Formula & Case & Functional & Remark & Result \\
\hline
a 2-atom Ta cluster on Ru(0001) & lowest flat-lying form & r²SCAN+rVV10 & - & minimum Ta–Ta distance within the cluster 3.14 Å; shortest bond length to surface Ru 2.34 Å; q_B(cluster) 1.62 e; sum of the Hirshfeld spin moments of the cluster atoms 0.0 Bohr magnetons; adhesion energy relative to the free cluster frozen in its supported geometry (positive = bound) 14.16 eV \\
a 4-atom Ta cluster on Al(111) & lowest flat-lying form & r²SCAN+rVV10 & - & minimum Ta–Ta distance within the cluster 2.54 Å; shortest bond length to surface Al 2.56 Å; sum of the Hirshfeld spin moments of the cluster atoms 0.0 Bohr magnetons; adhesion energy relative to the free cluster frozen in its supported geometry (positive = bound) 10.98 eV \\
Ta2 cluster adsorbed on clean TaC(100) & most favorable lying-down configuration & r²SCAN+rVV10 & - & minimum Ta–Ta distance within the cluster 2.47 Å; shortest bond length to surface C 2.01 Å; q_B(cluster) 0.65 e; sum of the Hirshfeld spin moments of the cluster atoms 0.6 Bohr magnetons; adhesion energy relative to the free cluster frozen in its supported geometry (positive = bound) 8.80 eV \\
Ta_2 on Si(111):CH3, one CH3 per outermost Si atom & most stable three-dimensional or standing geometry & r²SCAN+rVV10 & a lower structure may have been missed & minimum Ta–Ta distance within the cluster 2.32 Å; shortest bond length to surface H 1.89 Å; q_B(cluster) 0.70 e; sum of the Hirshfeld spin moments of the cluster atoms 0.4 Bohr magnetons; adhesion energy relative to the free cluster frozen in its supported geometry (positive = bound) 1.05 eV \\
Ta_5 cluster on the clean m-HfO2(-111) surface & most stable three-dimensional or standing geometry & r²SCAN+rVV10 & - & minimum Ta–Ta distance within the cluster 2.57 Å; shortest bond length to surface O 2.05 Å; q_B(cluster) 1.07 e; sum of the Hirshfeld spin moments of the cluster atoms 0.8 Bohr magnetons; adhesion energy relative to the free cluster frozen in its supported geometry (positive = bound) 8.81 eV \\
Ta_4 cluster on hydroxylated α-Al2O3(0001) with 15.3 bridging OH groups per nm² & most stable three-dimensional or standing geometry & r²SCAN+rVV10 & - & minimum Ta–Ta distance within the cluster 2.51 Å; shortest bond length to surface O 2.25 Å; q_B(cluster) 0.22 e; sum of the Hirshfeld spin moments of the cluster atoms 0.1 Bohr magnetons; adhesion energy relative to the free cluster frozen in its supported geometry (positive = bound) 2.66 eV \\
Ta4 cluster on Co(0001) & most stable three-dimensional or standing geometry & RPBE & - & minimum Ta–Ta distance within the cluster 2.58 Å; shortest bond length to surface Co 2.42 Å; q_B(cluster) 1.64 e; sum of the Hirshfeld spin moments of the cluster atoms 0.1 Bohr magnetons; adhesion energy relative to the free cluster frozen in its supported geometry (positive = bound) 10.03 eV \\
graphene with an adsorbed Ta_4 cluster & most favorable lying-down configuration & r²SCAN+rVV10 & - & minimum Ta–Ta distance within the cluster 2.49 Å; shortest bond length to surface C 2.20 Å; q_B(cluster) 1.94 e; sum of the Hirshfeld spin moments of the cluster atoms 0.9 Bohr magnetons; adhesion energy relative to the free cluster frozen in its supported geometry (positive = bound) 3.50 eV \\